## Ru2Si (Pnma)
rev-vdW-DF2 results
remark: not checked against measurements
harmonic free energy of formation at 200 °C: -0.363 eV/atom
harmonic free energy of formation at 300 °C: -0.365 eV/atom
harmonic free energy of formation at 400 °C: -0.367 eV/atom

## MoCl5 (P-1)
r²SCAN+rVV10//rev-vdW-DF2 results
remark: not checked against measurements; has imaginary modes; open d shells are described poorly without a U
harmonic free energy of formation at 200 °C (from solid Mo and Cl2 gas at 1 bar): -0.782 eV/atom
harmonic free energy of formation at 300 °C (from solid Mo and Cl2 gas at 1 bar): -0.720 eV/atom
harmonic free energy of formation at 400 °C (from solid Mo and Cl2 gas at 1 bar): -0.660 eV/atom

## Ti3O5 (C2/m)
r²SCAN+rVV10//rev-vdW-DF2 results
remark: not checked against measurements
harmonic free energy of formation at 200 °C (from solid Ti and O2 gas at 1 bar): -2.993 eV/atom
harmonic free energy of formation at 300 °C (from solid Ti and O2 gas at 1 bar): -2.934 eV/atom
harmonic free energy of formation at 400 °C (from solid Ti and O2 gas at 1 bar): -2.875 eV/atom

## hafnium tetrabromide (C2/c)
RPBE//rev-vdW-DF2 results
remark: not checked against measurements; has imaginary modes
harmonic free energy of formation at 200 °C (from solid Hf and Br2 gas at 1 bar): -1.080 eV/atom
harmonic free energy of formation at 300 °C (from solid Hf and Br2 gas at 1 bar): -1.019 eV/atom
harmonic free energy of formation at 400 °C (from solid Hf and Br2 gas at 1 bar): -0.960 eV/atom

## VF2 (P42/mnm)
optB88-vdW//rev-vdW-DF2 results
remark: not checked against measurements; has imaginary modes; open d shells are described poorly without a U
harmonic free energy of formation at 200 °C (from solid V and F2 gas at 1 bar): -2.408 eV/atom
harmonic free energy of formation at 300 °C (from solid V and F2 gas at 1 bar): -2.353 eV/atom
harmonic free energy of formation at 400 °C (from solid V and F2 gas at 1 bar): -2.300 eV/atom

## D022 Al3Ti (I4/mmm)
r²SCAN+rVV10//rev-vdW-DF2 results
remark: not checked against measurements
harmonic free energy of formation at 200 °C: -0.409 eV/atom
harmonic free energy of formation at 300 °C: -0.403 eV/atom
harmonic free energy of formation at 400 °C: -0.396 eV/atom

## CrB-type ZrAl (Cmcm)
r²SCAN+rVV10//rev-vdW-DF2 results
remark: not checked against measurements
harmonic free energy of formation at 200 °C: -0.505 eV/atom
harmonic free energy of formation at 300 °C: -0.500 eV/atom
harmonic free energy of formation at 400 °C: -0.495 eV/atom

## Co2B (I4/mcm)
optB88-vdW//rev-vdW-DF2 results
remark: not checked against measurements
harmonic free energy of formation at 200 °C: -0.216 eV/atom
harmonic free energy of formation at 300 °C: -0.219 eV/atom
harmonic free energy of formation at 400 °C: -0.221 eV/atom

## iridium(III) iodide (Fddd)
r²SCAN+rVV10//rev-vdW-DF2 results
remark: not checked against measurements
harmonic free energy of formation at 200 °C (from solid Ir and I2 gas at 1 bar): -0.183 eV/atom
harmonic free energy of formation at 300 °C (from solid Ir and I2 gas at 1 bar): -0.121 eV/atom
harmonic free energy of formation at 400 °C (from solid Ir and I2 gas at 1 bar): -0.060 eV/atom

## Sc3P2 (Pnma)
optB88-vdW//rev-vdW-DF2 results
remark: not checked against measurements
harmonic free energy of formation at 200 °C (from solid Sc and black phosphorus): -1.344 eV/atom
harmonic free energy of formation at 300 °C (from solid Sc and black phosphorus): -1.340 eV/atom
harmonic free energy of formation at 400 °C (from solid Sc and black phosphorus): -1.335 eV/atom

## tetragonal tungsten monoboride
rev-vdW-DF2 results
remark: not checked against measurements
harmonic free energy of formation at 200 °C: -0.381 eV/atom
harmonic free energy of formation at 300 °C: -0.383 eV/atom
harmonic free energy of formation at 400 °C: -0.385 eV/atom

## Ta3B4 (Immm)
r²SCAN+rVV10//rev-vdW-DF2 results
remark: not checked against measurements
harmonic free energy of formation at 200 °C: -0.834 eV/atom
harmonic free energy of formation at 300 °C: -0.831 eV/atom
harmonic free energy of formation at 400 °C: -0.828 eV/atom

## molybdenum(II) bromide (Cmce)
optB88-vdW//rev-vdW-DF2 results
remark: not checked against measurements
harmonic free energy of formation at 200 °C (from solid Mo and Br2 gas at 1 bar): -0.646 eV/atom
harmonic free energy of formation at 300 °C (from solid Mo and Br2 gas at 1 bar): -0.591 eV/atom
harmonic free energy of formation at 400 °C (from solid Mo and Br2 gas at 1 bar): -0.537 eV/atom

## beta-diniobium nitride
RPBE//rev-vdW-DF2 results
remark: not checked against measurements
harmonic free energy of formation at 200 °C (from solid Nb and N2 gas at 1 bar): -0.639 eV/atom
harmonic free energy of formation at 300 °C (from solid Nb and N2 gas at 1 bar): -0.603 eV/atom
harmonic free energy of formation at 400 °C (from solid Nb and N2 gas at 1 bar): -0.567 eV/atom

## Ta2P (Pnnm)
rev-vdW-DF2 results
remark: not checked against measurements
harmonic free energy of formation at 200 °C (from solid Ta and black phosphorus): -0.717 eV/atom
harmonic free energy of formation at 300 °C (from solid Ta and black phosphorus): -0.711 eV/atom
harmonic free energy of formation at 400 °C (from solid Ta and black phosphorus): -0.704 eV/atom

## zirconium tetraiodide (C2/c)
rev-vdW-DF2 results
remark: not checked against measurements; has imaginary modes
harmonic free energy of formation at 200 °C (from solid Zr and I2 gas at 1 bar): -0.933 eV/atom
harmonic free energy of formation at 300 °C (from solid Zr and I2 gas at 1 bar): -0.872 eV/atom
harmonic free energy of formation at 400 °C (from solid Zr and I2 gas at 1 bar): -0.813 eV/atom